DFT results

When a Ta substitutional on Nb in NbPt$_6$In in P4/mmm (sublattice concentration 1/4) is calculated with rev-vdW-DF2 (remark: doubtful: it includes the strain energy of another functional's geometry), the substitution energy is -0.35 eV.
When a Zn substitutional on Pt in La$_2$ScPt$_2$ in P4/mbm (sublattice concentration 1/12) is calculated with MACE-MPA-0 (machine-learned potential), the substitution energy is 1.96 eV.
When Au substituting for Ge in Cu2Sb-type MnAlGe in P4/nmm (1 in 8) is calculated with HSE06 (remark: doubtful: it includes the strain energy of another functional's geometry), the substitution energy is -0.33 eV.
We ran r²SCAN on a Ni substitutional on Au in SrAuP in P6$_3$/mmc (sublattice concentration 1/8) and found that its substitution energy is 0.22 eV.
When a Sn substitutional on Sb (site 3 of 3) in Ga$_6$AlAsSb$_6$ in Imm2 (sublattice concentration 1/12) is calculated with PET-MAD-S 1.6 (machine-learned potential), the substitution energy is 0.91 eV.
We ran OFR2 on an As substitutional on Ge in ordered Ge$_{0.2}$Si$_{0.8}$ in I4$_1$/a (sublattice concentration 1/8) (remark: doubtful: it includes the strain energy of another functional's geometry) and found that its substitution energy is 0.53 eV.
When an Au substitutional on Cd in Cs$_4$CdZnPb$_2$ in C2/m (sublattice concentration 1/4) is calculated with BEEF-vdW (remark: doubtful: it includes the strain energy of another functional's geometry), the substitution energy is -0.06 eV.
We ran LDA on a Bi substitutional on Te (site 3 of 4) in TiMo$_3$Te$_8$ in Pmm2 (sublattice concentration 1/16) (remark: doubtful: it includes the strain energy of another functional's geometry) and found that its substitution energy is 1.15 eV.